Computed values

r2SCAN meta-GGA predicts that V₃Sn [No. 223] has a V-projected mean phonon frequency of 210 cm^-1 and a Sn-projected mean phonon frequency of 157 cm^-1.